Task: estimate the PBEsol result for monoclinic ordered Mg₀.₅Zn₀.₅O [Cm].
Answer: min. NN distance for Zn 1.964 Å